Computed values

## monoclinic HfO2 [P21/c], Sr on Hf's site next to interstitial H, net spin 1 μB at charge 0 and 0 μB at charge -1
HISS + one-dimensional multiphonon theory with HSE06 coupling results
remark: one charge is never the lowest (negative U); the host also self-traps holes; near or past the s-wave limit, so it only shows fast capture; such values missed their lab check badly, and real capture can be far faster
σp(T = 300 K) for direct multiphonon capture of a hole at a defect of charge -1: 5.5e-14 cm²